| formula | space group | system | functional | remark | Fermi-contact hyperfine coupling a for silicon-29 [MHz] | anisotropic ²⁹Si hyperfine constant b (A∥ = a + 2b) [MHz] |
|---|---|---|---|---|---|---|
| diamond cubic silicon | Fd-3m | interstitial Ge, charge +1, spin 1/2, about C3v symmetry, nucleus: Si with 4 Si at 2.35 to 2.36 Å, 4.51 Å from the atom with the most spin, mean of 3 alike | PBEsol on HSE06 geometries | this charge is never the stable one; probably depends on the cell's size; the isotropic part lacks core polarization | -56.9 | -0.88 |